Calculated properties

## HgCd₄S₅ in R3m, rhombohedral
the study of doping limits (r2SCAN, against HSE06's band edges) results
EC − EF at the n-type doping limit: -0.485 eV
EF − EV at the p-type doping limit: 0.22 eV

## Hf₂ZrN₄ in Cmcm, orthorhombic
the study of doping limits (r2SCAN, against HSE06's band edges) results
EC − EF at the n-type doping limit: -1.48 eV
EF − EV at the p-type doping limit: 0.37 eV
larger of the n-type and p-type doping limits: 0.37 eV